DFT results

We ran HSE06 on r²SCAN geometries on an O atom (bonded to 3 In, 1 Ga and 1 Zn; 3.94 Å from the defect) at an O vacancy (charge +2; the missing O was bonded to 1 In, 1 Ga and 2 Zn; nearest metals Zn at 1.9 Å, Ga at 2.1 Å, Zn at 2.5 Å, In at 3.0 Å and Ga at 3.1 Å) in glassy InGaZnO4 (remark: such values missed their lab check; a learned potential made the glass) and found that its C_Q (e²qQ/h) of ¹⁷O is 2.29 MHz.